First-principles data

CsInI2 (space group Pnma) by r2SCAN+rVV10 -> volume 46.3 Å3/atom
Ba10PtV6O24 (space group P-3) by r2SCAN+U -> volume 18.3 Å3/atom